## ZrTiGe2O8 (I-4)
HSE06 results
calculated Eg: 4.40 eV

## Mn2Se3 (R-3c)
HSE06 results
calculated Eg: 0.00 eV

## Cd3Sn3Se5Te (C2/m)
HSE06 results
calculated Eg: 0.00 eV

## BaLa2SnO6 (R-3)
evGW0@r²SCAN results
calculated Eg: 5.42 eV

## C18H12CuS12 (P-1), +1.5% biaxial strain in the (010) plane
r²SCAN+rVV10 results
calculated Eg: 0.00 eV

## W2SnTe4Se2 (P3m1)
MS-PBEl results
calculated Eg: 0.00 eV

## MnGe2SSe2 (Imm2)
HSE06 results
calculated Eg: 0.65 eV

## ZrAuSn (P63mc)
revTPSS results
calculated Eg: 0.00 eV